DFT results

We ran detailed balance with unit sticking on rev-vdW-DF2 on Al(N(CH3)2)2Cp adsorbed on Al-terminated Ni2Al3(10-11) (remark: this method missed its lab check on binding energies; an adsorbate's ring lies on the surface, and has nearly left its metal) and found that its log10(k_d/s⁻¹) for desorption at 200 °C is -13.1, its log10(k_d/s⁻¹) for desorption at 300 °C is -7.0 and its log10(k_d/s⁻¹) for desorption at 400 °C is -2.7.